T-phase (P42/nmc) ZrO2 (112) film with 8 layers of metal ions and vacuum on both sides, Miller indices referred to a 3.6 × 3.6 × 5.2 Å cell, 3 HCl adsorbed per 37 Å² surface cell on each side
functional: one-shot HSE06 on r²SCAN+rVV10 orbitals and geometries
remark: not checked against measurements; the bare film is only metastable; it may have no barrier to the lower form; only metastable
integral adsorption energy per HCl, starting from the uncovered film (negative for exothermic uptake): -1.422 eV

T-phase (P42/nmc) Hf0.5Zr0.5O2 (101) film with 5 layers of metal ions and vacuum on both sides, orientation referred to a 3.6 Å × 3.6 Å × 5.2 Å cell, cation planes alternately Hf and Zr, 2 surface O replaced 1:1 with NH per 45 Å² on each face
functional: r²SCAN on r²SCAN+rVV10 geometries
remark: not checked against measurements; the bare film is only metastable
formation energy per NH replacing one O of the pristine slab, using NH3 and producing H2O (negative if favorable): 1.022 eV